According to r2SCAN+rVV10, an AlGaAs2 (100) (P-4m2) [zincblende (110)]/AgInS2 (110) (I-42d) junction has an interfacial work of separation of 1.63 J m-2, a minimum interfacial distance of 2.27 angstrom and an interfacial dipole of -0.140 eV.